Computed values

Q: What does DFT (r2SCAN) give for an O atom (bonded to 3 Ga; 2.95 Å from the defect) at interstitial H (charge +1; as a hydroxyl; nearest metals Ga at 2.4 Å, Ga at 2.4 Å, Ga at 2.8 Å, Zn at 2.9 Å and Ga at 3.0 Å) in amorphous In-Ga-Zn-O (In:Ga:Zn = 1:4:1) (remark: not checked against measurements; a learned potential made the glass; without the cell's charged background, about 0.2 eV higher per unit of positive charge; with the core hole its sign may differ)?
A: The O 1s BE shift (initial state only) vs. mean O BE of the defect-free film is 0.79 eV and the O 1s binding energy shift in the initial-state approximation, relative to the same atom without the defect is -0.09 eV.